Calculations on ordered Mg0.5Zn0.5 [Cmmm, no. 65] with r2SCAN meta-GGA yield an absorption of a small sphere in water (400 to 700 nm) of 6.7 μm²/μm³ and an absorption of a small sphere in water (700 to 1350 nm) of 1.4 μm²/μm³. Calculations on Hf2Ga2Al [Fdd2, no. 43] with r2SCAN meta-GGA yield an absorption of a small sphere in water (400 to 700 nm) of 13 μm²/μm³ and an absorption of a small sphere in water (700 to 1350 nm) of 5.4 μm²/μm³. With r2SCAN meta-GGA, we obtain for Pd6Al2P [P-62m] an absorption of a small sphere in water (400 to 700 nm) of 17 μm²/μm³ and an absorption of a small sphere in water (700 to 1350 nm) of 6.8 μm²/μm³. Calculations on ordered SrCu2Sn1.5Ge0.5 [P-4m2, no. 115] with r2SCAN meta-GGA yield an absorption of a small sphere in water (400 to 700 nm) of 27 μm²/μm³ and an absorption of a small sphere in water (700 to 1350 nm) of 5.0 μm²/μm³.